DFT results

PBEsol predicts that a defect pair of the Co vacancy and an interstitial Re atom in cobalt disilicide (space group Fm-3m) (in a hole beside the vacant site) (remark: not checked against measurements) has a formation energy referenced to Re substituting for Co of -0.20 eV, a ΔEf relative to the most stable Re site (Co-rich limit set by E_f = 0 for a native defect) of 0.99 eV, a ΔEf relative to the most stable Re site (Si-rich limit set by E_f = 0 for a native defect) of 0.14 eV and an E_f − E_f,min for Re sites at mid-range chemical potentials of 0.57 eV.